First-principles data

1. La2Rh4Sn3 (space group Cmce): DFT-r2SCAN bare Drude plasma energy 2.50 eV, minimum unscreened ħω_p over polarizations 2.22 eV, first (lowest) plasmon energy 12.94 eV, solar absorptance of an opaque sample 45 %, visible transmittance T_vis at a film thickness of 10 nm 25 %, energy width ΔE of the hyperbolic window 0.00 eV
2. Ba2MgAg2 (space group P4/mbm): DFT-r2SCAN bare Drude plasma energy 3.13 eV, minimum unscreened ħω_p over polarizations 2.96 eV, first (lowest) plasmon energy 7.64 eV, plasmonic FOM (−Re ε/Im ε) at 633 nm 1.1, solar absorptance of an opaque sample 38 %, visible transmittance T_vis at a film thickness of 10 nm 50 %
3. Ag2Zn7Al2 (space group C2/m): DFT-r2SCAN bare Drude plasma energy 6.23 eV, minimum unscreened ħω_p over polarizations 5.57 eV, first (lowest) plasmon energy 12.33 eV, plasmonic FOM (−Re ε/Im ε) at 633 nm 0.66, solar absorptance of an opaque sample 24 %, visible transmittance T_vis at a film thickness of 10 nm 11 %
4. Al3Ir2La (space group C2/m): DFT-r2SCAN bare Drude plasma energy 3.46 eV, minimum unscreened ħω_p over polarizations 2.02 eV, first (lowest) plasmon energy 15.41 eV, plasmonic FOM (−Re ε/Im ε) at 633 nm 0.31, solar absorptance of an opaque sample 38 %, visible transmittance T_vis at a film thickness of 10 nm 30 %
5. In2IrZr6 (space group P-62m): DFT-r2SCAN bare Drude plasma energy 3.42 eV, minimum unscreened ħω_p over polarizations 2.12 eV, first (lowest) plasmon energy 15.31 eV, solar absorptance of an opaque sample 45 %, visible transmittance T_vis at a film thickness of 10 nm 25 %, energy width ΔE of the hyperbolic window 0.00 eV
6. ZnRuNiNb (space group I-4m2): DFT-r2SCAN bare Drude plasma energy 4.37 eV, minimum unscreened ħω_p over polarizations 2.25 eV, first (lowest) plasmon energy 15.02 eV, solar absorptance of an opaque sample 41 %, visible transmittance T_vis at a film thickness of 10 nm 13 %, energy width ΔE of the hyperbolic window 0.00 eV
7. In2AgPt9 (space group P4/mmm): DFT-r2SCAN bare Drude plasma energy 4.79 eV, minimum unscreened ħω_p over polarizations 4.52 eV, first (lowest) plasmon energy 22.91 eV, plasmonic FOM (−Re ε/Im ε) at 633 nm 0.40, solar absorptance of an opaque sample 32 %, visible transmittance T_vis at a film thickness of 10 nm 19 %
8. AgNi3La2Si4 (space group P-4m2): DFT-r2SCAN bare Drude plasma energy 4.46 eV, minimum unscreened ħω_p over polarizations 3.46 eV, first (lowest) plasmon energy 15.12 eV, solar absorptance of an opaque sample 45 %, visible transmittance T_vis at a film thickness of 10 nm 32 %, energy width ΔE of the hyperbolic window 0.00 eV
9. ZnPd3Ca3 (space group Cmcm): DFT-r2SCAN bare Drude plasma energy 3.76 eV, minimum unscreened ħω_p over polarizations 3.40 eV, first (lowest) plasmon energy 9.47 eV, plasmonic FOM (−Re ε/Im ε) at 633 nm 0.72, solar absorptance of an opaque sample 37 %, visible transmittance T_vis at a film thickness of 10 nm 45 %
10. BaIr4In6 (space group I-42m): DFT-r2SCAN bare Drude plasma energy 2.18 eV, minimum unscreened ħω_p over polarizations 2.07 eV, first (lowest) plasmon energy 11.97 eV, solar absorptance of an opaque sample 50 %, visible transmittance T_vis at a film thickness of 10 nm 34 %, energy width ΔE of the hyperbolic window 0.00 eV
11. InIr5Y2B2 (space group P4/mbm): DFT-r2SCAN bare Drude plasma energy 2.26 eV, minimum unscreened ħω_p over polarizations 1.93 eV, first (lowest) plasmon energy 13.50 eV, solar absorptance of an opaque sample 48 %, visible transmittance T_vis at a film thickness of 10 nm 21 %, energy width ΔE of the hyperbolic window 0.00 eV
12. Sc3Zn (space group Immm): DFT-r2SCAN bare Drude plasma energy 2.88 eV, minimum unscreened ħω_p over polarizations 2.36 eV, first (lowest) plasmon energy 13.08 eV, plasmonic FOM (−Re ε/Im ε) at 633 nm 0.04, solar absorptance of an opaque sample 45 %, visible transmittance T_vis at a film thickness of 10 nm 28 %
13. Zn5YCa4 (space group P4/mmm): DFT-r2SCAN bare Drude plasma energy 5.20 eV, minimum unscreened ħω_p over polarizations 4.70 eV, first (lowest) plasmon energy 11.85 eV, plasmonic FOM (−Re ε/Im ε) at 633 nm 0.36, solar absorptance of an opaque sample 35 %, visible transmittance T_vis at a film thickness of 10 nm 37 %
14. Al4PtNi3 (space group P4/mmm): DFT-r2SCAN bare Drude plasma energy 6.61 eV, minimum unscreened ħω_p over polarizations 6.18 eV, first (lowest) plasmon energy 19.19 eV, solar absorptance of an opaque sample 37 %, visible transmittance T_vis at a film thickness of 10 nm 41 %, energy width ΔE of the hyperbolic window 0.00 eV
15. Mn5Si3-type Y5Si3: DFT-r2SCAN bare Drude plasma energy 1.74 eV, first (lowest) plasmon energy 14.22 eV, solar absorptance of an opaque sample 52 %, visible transmittance T_vis at a film thickness of 10 nm 29 %, energy width ΔE of the hyperbolic window 0.00 eV, average imaginary part of the interband relative permittivity (800–2500 nm) 18
16. rocksalt HgTe: r2SCAN+rVV10 bare Drude plasma energy 6.38 eV, first (lowest) plasmon energy 1.37 eV, optical transparency window width ΔE above the plasmon 0.00 eV, solar absorptance of an opaque sample 38 %, visible transmittance T_vis at a film thickness of 10 nm 11 %, average imaginary part of the interband relative permittivity (800–2500 nm) 2.2